aqueous cleavage of the Si-O bond of Si(OH)3-OAs(OH)2 (a cluster model of arsenic-doped oxide) by HF with H3O⁺, 3 further explicit waters, etchant at 1 mol/L, its parts already together, associative path
functional: LC-ωPBE-D3(BJ)/SMD//B3LYP-D4
remark: this method missed its lab check
Gibbs free energy barrier at 25 °C (largest rise from the reactants or any preceding minimum): 53.9 kJ/mol
log10 of the pseudo-first-order Eyring rate constant per bond in s⁻¹ at 25 °C and 1 mol/L preassociated etchant: 3.4

the aqueous cleavage of the Ge-O bond of GeF3-OGe(OH)3 (a cluster model of GeO2) by H3PO4, 3 further explicit waters, etchant at 1 mol/L, associative path
functional: ωB97M-V/SMD//B3LYP-D4
remark: this method missed its lab check
Gibbs free energy barrier at 25 °C (largest rise from the reactants or any preceding minimum): 48.5 kJ/mol
lg(k/s⁻¹) per bond from Eyring theory at 25 °C and c(etchant) = 1 mol/L: 4.3

the aqueous cleavage of the Si-O bond of Si(OH)2-O in the ring Si(OH)2O(Si(OH)2O) (a cluster model of strained SiO2) by HF with H3O⁺, 3 further explicit waters, etchant at 1 mol/L, its parts already together, an alternative to the lowest path found, associative path
functional: r²SCAN-D4/SMD//B3LYP-D4
remark: this method missed its lab check
Gibbs free energy barrier at 25 °C (largest rise from the reactants or any preceding minimum): 31.7 kJ/mol

Si–O bond cleavage by aqueous OH⁻ in the low-k organosilicate cluster model Si(OSiH₃)(CH₃)₂-OSiH₃, 3 further explicit waters, etchant at 1 mol/L, associative path
functional: PBE0-D3(BJ)/SMD//B3LYP-D4
remark: this method missed its lab check
Gibbs free energy barrier at 25 °C (largest rise from the reactants or any preceding minimum): 70.9 kJ/mol
lg(k/s⁻¹) per bond from Eyring theory at 25 °C and c(etchant) = 1 mol/L: 0.4

reaction in water of the HF₂⁻ anion with the silicon nitride model compound Si(NH₂)₂F-NHSiH₃ to break the Si–N bond, 4 further explicit waters, etchant at 1 mol/L, a second alternative to the lowest path found, associative path
functional: ωB97M-V/C-PCM//B3LYP-D4
remark: this method missed its lab check; ωB97M-V's Si-N barriers are far below those from measured etch rates
Gibbs free energy barrier at 25 °C (largest rise from the reactants or any preceding minimum): 54.6 kJ/mol

the aqueous cleavage of the Si-Si bond of Si(BH3⁻)(SiH3)(OH)-SiH3 (a cluster model of silicon with boron) by OH⁻, 3 further explicit waters, etchant at 1 mol/L, associative path
functional: DLPNO-CCSD(T)/CBS//B3LYP-D4 plus ωB97M-V/SMD solvation
remark: this method missed its lab check; continuum solvation is poor at so high a charge
Gibbs free energy barrier at 25 °C (largest rise from the reactants or any preceding minimum): 82.6 kJ/mol
lg(k/s⁻¹) per bond from Eyring theory at 25 °C and c(etchant) = 1 mol/L: -1.7

the aqueous cleavage of the Zr-N bond of Zr(OH)3-NHZr(OH)3 (a cluster model of the oxidised surface of a nitride of Zr) by water, 3 further explicit waters, in pure water, hydrolysis
functional: LC-ωPBE-D3(BJ)/SMD//B3LYP-D4
remark: this method missed its lab check; rough, as its top isn't a saddle; the metal has fewer neighbors than in many solids, so may react far more easily than its film; the metal may hold too few waters; ωB97M-V's barriers on metals are below measured ones; forms with a further bridge, which can be much lower, were left out
Gibbs free energy barrier at 25 °C (largest rise from the reactants or any preceding minimum): 43.9 kJ/mol
decadic logarithm of the Eyring–Polanyi rate per bond in s⁻¹ at 25 °C in neat water: 5.1

HF-induced splitting of the Si–N bond in a water-solvated silicon nitride cluster (Si(NH₂)(OH)₂-N(SiH₃)₂), 3 further explicit waters, etchant at 1 mol/L, associative path
functional: ωB97M-V/SMD//B3LYP-D4
remark: this method missed its lab check; probably overstates the barrier, as another protonated group would leave first; a lower path may exist; ωB97M-V's Si-N barriers are far below those from measured etch rates
Gibbs free energy barrier at 25 °C (largest rise from the reactants or any preceding minimum): 76.0 kJ/mol
lg(k/s⁻¹) per bond from Eyring theory at 25 °C and c(etchant) = 1 mol/L: -0.5
Eyring log(k2/M⁻¹ s⁻¹) per bond at 25 °C and infinite dilution: 5.1